DFT results

N on O's site next to N on O's site in monoclinic ZrO2 (P21/c) (charge +3, spin 1/2, on the O site with 3 Zr at a mean 2.09 Å and the O site with 3 Zr at a mean 2.09 Å, about C1 symmetry, nucleus: O with 4 Zr at 2.15 to 2.26 Å, 2.63 Å from the atom with the most spin) was studied in r2SCAN on HSE06 geometries, where its ¹⁷O quadrupolar coupling constant CQ equals -0.87 MHz and its atomic spin population (Voronoi partitioning) equals 0.009 electrons.